DFT results

Within r²SCAN, tetragonal Ca-Zn-In compound Ca5ZnIn4 (space group P4/mmm) is found to have an ε2 at 0.5 eV excluding the intraband (Drude) term of 32, an ε2 at 0.75 eV excluding the intraband (Drude) term of 12, an ε2 at 1 eV excluding the intraband (Drude) term of 12, an ε2 at 1.25 eV excluding the intraband (Drude) term of 13, an ε2 at 1.5 eV excluding the intraband (Drude) term of 17 and an ε2 at 2 eV excluding the intraband (Drude) term of 11.
monoclinic Ca-Ir-Al compound Ca2Ir2Al (space group C2/c) was studied in r²SCAN, where its ε2 at 0.5 eV excluding the intraband (Drude) term equals 34, its ε2 at 0.75 eV excluding the intraband (Drude) term equals 28, its ε2 at 1 eV excluding the intraband (Drude) term equals 26, its ε2 at 1.25 eV excluding the intraband (Drude) term equals 19, its ε2 at 1.5 eV excluding the intraband (Drude) term equals 18 and its ε2 at 2 eV excluding the intraband (Drude) term equals 15.
Within r²SCAN, orthorhombic Ca-Mg-Al compound CaMg7Al5 (space group Imm2) is found to have an ε2 at 3 eV excluding the intraband (Drude) term of 7.5 and an ε2 at 5 eV excluding the intraband (Drude) term of 1.9.
AuIn3Sn (space group C2/m) was studied in r²SCAN, where its ε2 at 0.5 eV excluding the intraband (Drude) term equals 88, its ε2 at 0.75 eV excluding the intraband (Drude) term equals 79, its ε2 at 1 eV excluding the intraband (Drude) term equals 90, its ε2 at 1.25 eV excluding the intraband (Drude) term equals 80, its ε2 at 1.5 eV excluding the intraband (Drude) term equals 46 and its ε2 at 2 eV excluding the intraband (Drude) term equals 25.